dissociation of adsorbed HCOOH into HCOO* and H* on Ru(0001) bearing 1.3 1,5-cyclooctadiene per nm², 1.59 nm² cell, cod: 1,5-cyclooctadiene / optB88-vdW//rev-vdW-DF2 (remark: not checked against measurements) / reaction energy with each species adsorbed separately: -1.14 eV
clean h-La2O3(0001) surface, C atom (bonded to 3 H and O) of intact adsorbed MeOH, adsorbed at a surface density of 0.83 × 10¹⁴ per cm² / r2SCAN ΔSCF on r2SCAN+rVV10 geometries (remark: not checked against measurements; at best metastable, as a reacted form is lower) / initial-state part of the C 1s shift (relative to C bonded to 3 H and O in gaseous MeOH): 0.06 eV